Calculated properties

tetragonal K2CoFeO4 (space group I-4) by DFT (r2SCAN) -> crystallographic density Dx 3.55 g/cc, energy relative to the most stable decomposition products 8 meV/atom, cohesive energy 4.44 eV per atom
cubic BeH2 (space group I-43m) by DFT (r2SCAN) -> crystallographic density Dx 0.60 g/cc, energy relative to the most stable decomposition products 21 meV/atom, cohesive energy 2.89 eV per atom [lab value: BeH2 (amorphous): density = 0.65 g/cm³ (298 K)]